{"formula": "BaAgCuSe2", "sg": "Cmme", "xc": "DFT (PBEsol)", "heat of formation [eV/atom]": -0.84}
{"formula": "TiNAt", "sg": "Pmmn, orthorhombic", "xc": "r2SCAN+D3(BJ)", "K_0 [GPa]": 48}
{"formula": "NbSn2S5Se", "sg": "P3m1, trigonal", "xc": "r2SCAN+rVV10", "heat of formation [eV/atom]": -0.73}
{"formula": "ZrSnPt2Se8", "sg": "P1, triclinic", "case": "+2% biaxial strain in the (001) plane", "xc": "r2SCAN+rVV10", "cell volume per atom [Å3/atom]": 24.7}
{"formula": "Ba2RhPdSn4", "sg": "Amm2, orthorhombic", "case": "at 1.5 GPa", "xc": "PET-OMat-S (machine-learned potential)", "cell volume per atom [Å3/atom]": 27.1}
{"formula": "PdIn", "sg": "Pm-3m, cubic", "case": "+2.4% biaxial strain in the (110) plane", "xc": "DFT-LDA", "cell volume per atom [Å3/atom]": 17.2}
{"formula": "GaAlPSb", "sg": "Pmc2_1, orthorhombic", "xc": "DFT (PBEsol)", "speed of sound (shear waves, polycrystal) [km/s]": 2.919, "Debye temperature Θ_D from the average sound velocity [K]": 333.8}
{"formula": "MnFe2CoNi", "sg": "Fmm2, orthorhombic", "case": "-1% uniaxial strain along [010]", "xc": "vdW-DF2", "N(E) within ~0.2 eV of E_F [states/eV per atom]": 1.265, "spin polarization near E_F [%]": -2.60, "largest local spin magnetic moment μ_spin [Bohr magnetons]": 2.094}
{"formula": "Li4FeN2", "sg": "Immm, orthorhombic", "xc": "r2SCAN+rVV10", "net magnetic moment μ [μB per atom]": 0.36}
{"formula": "15R-SiC", "sg": "R3m, rhombohedral", "case": "+1.6% uniaxial strain along [1-100]", "xc": "DFT-LDA", "electron effective mass m* [m₀]": 0.35, "expt.": "unstrained SiC (15R, R3m): electron mass 1 m_e"}
{"formula": "C8H6N2O2S4", "sg": "P-1", "case": "at 1.5 GPa", "xc": "DFT-LDA", "calculated direct band gap [eV]": 1.010}
{"formula": "TaPdNi2", "sg": "P4/mmm, tetragonal", "xc": "hybrid DFT (HSE06)", "N(E) within ~0.2 eV of E_F [states/eV per atom]": 0.817, "mean Fermi speed [10⁵ m/s]": 3.068}